Calculated properties

formula & system & method & remark & result \\
\hline
bare monoclinic ZrO2(-111) & surface Zr atom (bonded to 6 O, and to O of the adsorbate; 1.3 Å below the adsorbate-free surface's top heavy atom) beside intact adsorbed CO2, coverage 0.75 per nm² & r2SCAN ΔSCF on r2SCAN+rVV10 geometries & its lab check passed, but had no case like this; less sure for a transition metal in a compound & XPS chemical shift of Zr 3d5/2 from the substrate component 0.08 eV; initial-state contribution to the substrate-referenced zirconium 3d5/2 binding-energy shift 0.01 eV; final-state contribution to the Zr 3d5/2 core-level shift relative to the substrate peak 0.07 eV \\
amorphous Al$_{2}$O$_{3}$ bearing 7.2 OH groups per square nanometer & Zr atom (bonded to 3 N and 5 C) of intact adsorbed ZrCp(NMe2)3, adsorption density 0.45 nm⁻² & r2SCAN ΔSCF on r2SCAN+rVV10 geometries & not checked against measurements; one small patch, and a learned potential made the glass; the surface is metastable, as it has a lower form; at best metastable, as a reacted form is lower; a bond of the surface opens; less sure for a transition metal in a compound & Zr 3d5/2 CLS relative to gas-phase ZrCp(NMe2)3 reference (Zr bonded to 3 N and 5 C) 0.91 eV; initial-state part of the Zr 3d5/2 shift (relative to Zr bonded to 3 N and 5 C in gaseous ZrCp(NMe2)3) 1.55 eV; final-state (screening) part of the Zr 3d5/2 shift (relative to Zr bonded to 3 N and 5 C in gaseous ZrCp(NMe2)3) -0.64 eV \\